Calculated properties

crystal	space group	system	functional	remark	result
rutile TiO2	P42/mnm	Tc on Ti's site, charge +1, spin 1, about C2 symmetry, nucleus: O with 1 Tc at 1.90 Å and 2 Ti at 2.03 to 2.07 Å, 1.9 Å from the atom with the most spin, mean of 2 alike	r²SCAN on HSE06 geometries	-	¹⁷O CQ -1.59 MHz; local spin population from Voronoi analysis 0.038 electrons
gaseous MgCp2(NH3)	-	name: amminebis(cyclopentadienyl)magnesium	binary-encounter-Bethe (BEB) theory on G0W0 levels//ωB97X-D3(BJ)	this method missed its lab check	peak electron-impact total ionization cross section (TICS) 31.7 Å²
baddeleyite-type hafnium oxide	-	Hᵢ-Ca_{Hf}, charge 0, spin 1/2, about C1 symmetry, nucleus: Hf with 7 O at 2.07 to 2.16 Å, 2.07 Å from the atom with the most spin	HSE06	this charge is never the stable one; the isotropic part lacks core polarization	smallest-magnitude principal value of the ¹⁷⁷Hf hyperfine tensor -21.1 MHz; ¹⁷⁷Hf principal hyperfine coupling constant (middle by magnitude) -23.4 MHz; ¹⁷⁷Hf principal hyperfine coupling constant (largest in magnitude) -24.0 MHz
the gas-phase silylation CrO2Cl2 + Si2Cl6 → CrO2(SiCl3)Cl + SiCl4	-	-	ωB97X-D3(BJ)	-	d(Cr-Cl) for the reacting bond of reactant 1 2.11 Å; Mayer bond order in reactant 1 of the Cr–Cl bond involved in the reaction 1.05; atomic charge of Cr in the first reactant from Hirshfeld population analysis 0.70 e; reacting Si–Si bond distance in reactant 2 2.31 Å; MBO(Si–Si) for the reacting bond in the second reactant 0.90; Hirshfeld charge of the reacting Si atom in the second reactant 0.24 e
gaseous ZrCl3(NEtMe)	-	name: trichloro(ethylmethylamido)zirconium	binary-encounter-Bethe (BEB) theory on G0W0 levels//ωB97X-D3(BJ)	not checked against measurements	total EI cross section (70 eV) 25.5 Å²; total EI cross section (100 eV) 24.6 Å²; total EI cross section (200 eV) 19.2 Å²; total EI cross section (500 eV) 11.1 Å²; total EI cross section (1000 eV) 6.71 Å²
second transition state in the aqueous cleavage of the Si-O bond of Si(CH3)2-O in the ring Si(CH3)2O(SiH2O) (a cluster model of a low-k organosilicate) by acid hydrolysis with H3O⁺	-	3 further explicit waters, etchant at 1 mol/L, associative path; at this point: Si-O breaks and H transfer	ωB97M-V/SMD//B3LYP-D4	-	Si-O Wiberg bond order (bond to the leaving group) 0.36; partial charge on the central Si from IAO population analysis 1.66 e; leaving-oxygen IAO charge -0.93 e
the reaction SiH2I2* → SiHI2* + H* on Ni/Si-terminated NiSi(111) precovered with 6.9 Cl per nm²	-	1.16 nm² cell	r²SCAN+rVV10//rev-vdW-DF2	the same calculation in rev-vdW-DF2 missed its lab check on clean surfaces' barriers; it may split as it lands	activation energy from the adsorbed reactant 0.82 eV
α-Al₂O₃ (0001) (hydroxylated, bridging OH: 15.3 nm⁻²)	-	C atom (in a molecule with no bond to the surface; bonded to 3 H and C; one of 3 alike) of intact adsorbed dicobalt hexacarbonyl tert-butylacetylene, coverage 0.73 per nm²	r²SCAN ΔSCF on r²SCAN+rVV10 geometries	not checked against measurements	core-level C 1s binding-energy shift (relative to C bonded to 3 H and C in gaseous CCTBA) -1.00 eV; initial-state part of the C 1s shift (relative to C bonded to 3 H and C in gaseous CCTBA) -0.23 eV; final-state (screening) part of the C 1s shift (relative to C bonded to 3 H and C in gaseous CCTBA) -0.77 eV
As vacancy with added Cl near the interface of Al₂O₃ on cation-terminated In₀.₅Ga₀.₅As(001)	-	2.0 Å into the In0.5Ga0.5As from interface 1, the upper cation-terminated (001) face of In0.5Ga0.5As against Al2O3	TASK	one site in one model; one charge is only metastable; the same calculation in HSE06 missed its lab check	+2/+1 trap level above the In₀.₅Ga₀.₅As valence band edge 0.87 eV
oxygen interstitial close to the amorphous HfO₂/amorphous InGaZnO₄ interface	-	0.0 Å into the amorphous HfO2 from interface 1, bonded to 2 O at charge +2, bonded to 1 Ga + 1 Hf + 1 Zn at charge -2	HSE06	one site in one model; shallow levels aren't counted; includes a wider rearrangement of the stack; the defect moves or rebonds away from this site; its depth differs with its charge	thermodynamically stable charge state with EF at the valence band maximum of amorphous InGaZnO₄ 2 e; thermodynamically stable charge state for EF at the a-InGaZnO₄ CBM -2 e
hexagonal lanthanum oxide	P3̄m1	Ge_{La}-Ge_{La}, charge -1, spin 1/2, about C1 symmetry, nucleus: Ge with 3 O at 1.93 to 1.97 Å, part of the defect, 4.18 Å from the atom with the most spin	r²SCAN on HSE06 geometries	this charge is never the stable one	nuclear quadrupole coupling constant CQ of ⁷³Ge 64.4 MHz; local spin population from Voronoi analysis 0.000 electrons
alpha-quartz silica	P3₂21	Naᵢ-S_{O}, charge 0, spin 1/2, about C1 symmetry, nucleus: O with 2 Si at 1.59 to 1.69 Å, 1.69 Å from the atom with the most spin	r²SCAN on HSE06 geometries	in a test radical the isotropic part was over 25% off the all-electron value	isotropic ¹⁷O hyperfine constant A_iso -160 MHz; anisotropic part b of the ¹⁷O hyperfine interaction (A∥ = a_iso + 2b) -11.9 MHz